Computed values

[harmonic transition-state theory on rev-vdW-DF2] elementary step H2* → 2H* on Ir(111) in the presence of 2.9 CH2CHCH2* per nm², 1.03 nm² cell (remark: this method missed its lab check on clean surfaces' barriers; the saddle is mainly another motion than the bond's breaking): 200 °C forward rate constant, log10(k/s⁻¹) = 11.4, 300 °C forward rate constant, log10(k/s⁻¹) = 11.7, 400 °C forward rate constant, log10(k/s⁻¹) = 11.8, log10 of the reverse rate constant in s⁻¹ at 300 °C, per site at unit coverages = 5.1, log10 of the reactive sticking coefficient at 300 °C, neglecting site blocking by the layer = -1.2
[harmonic transition-state theory on r2SCAN+rVV10//rev-vdW-DF2] cleavage of hydrogen from surface-bound AlHF, with AlF and H both staying adsorbed, on RuAl(100) terminated by aluminum (remark: the same calculation in rev-vdW-DF2 missed its lab check on barriers): 200 °C forward rate constant, log10(k/s⁻¹) = 2.0, 300 °C forward rate constant, log10(k/s⁻¹) = 3.9, 400 °C forward rate constant, log10(k/s⁻¹) = 5.3, log10 of the reverse rate constant in s⁻¹ at 300 °C, per site at unit coverages = 10.5
[harmonic transition-state theory on optB88-vdW//rev-vdW-DF2] loss of one H atom from adsorbed SiH2N(CH3)2 to the Mo(111) surface, leaving SiHN(CH3)2* and H* (remark: the same calculation in rev-vdW-DF2 missed its lab check on barriers): 200 °C forward rate constant, log10(k/s⁻¹) = 10.7, 300 °C forward rate constant, log10(k/s⁻¹) = 11.2, 400 °C forward rate constant, log10(k/s⁻¹) = 11.5, log10 of the reverse rate constant in s⁻¹ at 300 °C, per site at unit coverages = 8.9
[harmonic transition-state theory on rev-vdW-DF2] elementary step *Al(CH3)2 + *RhCl3 → *Al(CH3)2Cl + *RhCl2 on the Rh(111) surface (remark: this method missed its lab check on barriers; close to its periodic image, so may depend on the cell's size; only an estimate, as no saddle converged): log₁₀(k1/s⁻¹), forward step, per site with θ = 1 for each adsorbed reactant, T = 200 °C = 11.4, log₁₀(k1/s⁻¹), forward step, per site with θ = 1 for each adsorbed reactant, T = 300 °C = 11.5, log₁₀(k1/s⁻¹), forward step, per site with θ = 1 for each adsorbed reactant, T = 400 °C = 11.5, log10 of the reverse rate constant in s⁻¹ at 300 °C, per site at unit coverages = 12.2
[harmonic transition-state theory on rev-vdW-DF2] the reaction CH3CH2CH2CH2* → CH3CH2CH2CH* + H* on Al/Sc-terminated Al3Sc(111) (remark: this method missed its lab check on barriers): 200 °C forward rate constant, log10(k/s⁻¹) = 4.9, 300 °C forward rate constant, log10(k/s⁻¹) = 6.3, 400 °C forward rate constant, log10(k/s⁻¹) = 7.3, log10 of the reverse rate constant in s⁻¹ at 300 °C, per site at unit coverages = 2.5
[harmonic transition-state theory on optB88-vdW//rev-vdW-DF2] loss of one H atom from adsorbed CH2C(C)CH2 to the Ru(10-15) surface, leaving CH2C(C)CH* and H* (remark: the same calculation in rev-vdW-DF2 missed its lab check on barriers): 200 °C forward rate constant, log10(k/s⁻¹) = 1.0, 300 °C forward rate constant, log10(k/s⁻¹) = 3.2, 400 °C forward rate constant, log10(k/s⁻¹) = 4.7, log10 of the reverse rate constant in s⁻¹ at 300 °C, per site at unit coverages = 7.3
[harmonic transition-state theory on optB88-vdW//rev-vdW-DF2] the reaction Ru(PF3)3* → Ru(PF3)2* + PF3* on Ru/Si-terminated CsCl-type RuSi(110) (remark: the same calculation in rev-vdW-DF2 missed its lab check on barriers): 200 °C forward rate constant, log10(k/s⁻¹) = 3.3, 300 °C forward rate constant, log10(k/s⁻¹) = 4.9, 400 °C forward rate constant, log10(k/s⁻¹) = 6.1, log10 of the reverse rate constant in s⁻¹ at 300 °C, per site at unit coverages = 5.5
[harmonic transition-state theory on optB88-vdW//rev-vdW-DF2] cleavage of hydrogen from surface-bound HCN, with CN and H both staying adsorbed, on Mo5Si3(110) terminated by silicon (remark: the same calculation in rev-vdW-DF2 missed its lab check on barriers; a much lower path may exist): 200 °C forward rate constant, log10(k/s⁻¹) = 3.8, 300 °C forward rate constant, log10(k/s⁻¹) = 5.6, 400 °C forward rate constant, log10(k/s⁻¹) = 6.8, log10 of the reverse rate constant in s⁻¹ at 300 °C, per site at unit coverages = 1.9, base-10 logarithm of the reactive sticking coefficient at 300 °C = 0.0
[harmonic transition-state theory on rev-vdW-DF2] reaction CH4* → CH3* + H* on Al/Ni-terminated NiAl(110) precovered with 8.5 CH3 per nm², 0.94 nm² cell (remark: this method missed its lab check on clean surfaces' barriers; the barrier may be too high, as the path starts above the reactants' lowest state): 200 °C forward rate constant, log10(k/s⁻¹) = -13.6, 300 °C forward rate constant, log10(k/s⁻¹) = -9.6, 400 °C forward rate constant, log10(k/s⁻¹) = -6.7, log10 of the reverse rate constant in s⁻¹ at 300 °C, per site at unit coverages = 6.6, log10 of the reactive sticking coefficient at 300 °C, neglecting site blocking by the layer = -21.3
[harmonic transition-state theory on r2SCAN+rVV10//rev-vdW-DF2] CCHCHC(a) → 2 CHC(a) over Ni(111) (remark: the same calculation in rev-vdW-DF2 missed its lab check on barriers): 200 °C forward rate constant, log10(k/s⁻¹) = 0.2, 300 °C forward rate constant, log10(k/s⁻¹) = 2.5, 400 °C forward rate constant, log10(k/s⁻¹) = 4.2, log10 of the reverse rate constant in s⁻¹ at 300 °C, per site at unit coverages = 3.1
[harmonic transition-state theory on r2SCAN+rVV10//rev-vdW-DF2] reaction AlCpCl2* → AlCl2* + (Cp)* on Al/Rh-terminated RhAl(110) (remark: the same calculation in rev-vdW-DF2 missed its lab check on barriers): 200 °C forward rate constant, log10(k/s⁻¹) = 8.9, 300 °C forward rate constant, log10(k/s⁻¹) = 9.7, 400 °C forward rate constant, log10(k/s⁻¹) = 10.2, log10 of the reverse rate constant in s⁻¹ at 300 °C, per site at unit coverages = 10.2, base-10 logarithm of the reactive sticking coefficient at 300 °C = 0.0
[harmonic transition-state theory on optB88-vdW//rev-vdW-DF2] elementary step CH3C(CH2)NC* → CH2C(CH2)NC* + H* at the Ni/Si-terminated (111) surface of NiSi (remark: the same calculation in rev-vdW-DF2 missed its lab check on barriers; the surface itself rearranges; the barrier may be far too high, as the path may not begin at the reactant's lowest pose): 200 °C forward rate constant, log10(k/s⁻¹) = 1.1, 300 °C forward rate constant, log10(k/s⁻¹) = 3.2, 400 °C forward rate constant, log10(k/s⁻¹) = 4.7
[harmonic transition-state theory on rev-vdW-DF2] SiOCH(CH2N(CH3)2)(CH3)* + H* formation from SiHOCH(CH2N(CH3)2)(CH3)* on a (111)-oriented Cu surface (remark: this method missed its lab check on barriers; a lower path, on which other bonds change too, may exist): 200 °C forward rate constant, log10(k/s⁻¹) = 7.7, 300 °C forward rate constant, log10(k/s⁻¹) = 8.7, 400 °C forward rate constant, log10(k/s⁻¹) = 9.3, log10 of the reverse rate constant in s⁻¹ at 300 °C, per site at unit coverages = 10.1
[harmonic transition-state theory on optB88-vdW//rev-vdW-DF2] TiF4* + SiCl3* → TiF3* + SiCl3F* step on the (111) surface of C54-phase TiSi2 with Si termination (remark: the same calculation in rev-vdW-DF2 missed its lab check on barriers; a lower path, on which other bonds change too, may exist; further bonds break past the saddle): log₁₀(k1/s⁻¹), forward step, per site with θ = 1 for each adsorbed reactant, T = 200 °C = -3.0, log₁₀(k1/s⁻¹), forward step, per site with θ = 1 for each adsorbed reactant, T = 300 °C = -0.7, log₁₀(k1/s⁻¹), forward step, per site with θ = 1 for each adsorbed reactant, T = 400 °C = 0.9, log10 of the reverse rate constant in s⁻¹ at 300 °C, per site at unit coverages = 1.1
[harmonic transition-state theory on r2SCAN+rVV10//rev-vdW-DF2] Langmuir–Hinshelwood step Si2H6* + I* → SiH3SiH2* + HI* on the Si-terminated (10-11) plane of hexagonal-phase MoSi2 (remark: the same calculation in rev-vdW-DF2 missed its lab check on barriers; the surface itself rearranges): log₁₀(k1/s⁻¹), forward step, per site with θ = 1 for each adsorbed reactant, T = 200 °C = -3.2, log₁₀(k1/s⁻¹), forward step, per site with θ = 1 for each adsorbed reactant, T = 300 °C = -0.6, log₁₀(k1/s⁻¹), forward step, per site with θ = 1 for each adsorbed reactant, T = 400 °C = 1.2
[harmonic transition-state theory on RPBE//rev-vdW-DF2] elementary step star-C4(ads) → CCC(ads) + C(ads) on the Si termination of CoSi2(111), star-C4: three bare carbon atoms around a fourth (remark: the surface itself rearranges): 200 °C forward rate constant, log10(k/s⁻¹) = 0.4, 300 °C forward rate constant, log10(k/s⁻¹) = 2.7, 400 °C forward rate constant, log10(k/s⁻¹) = 4.3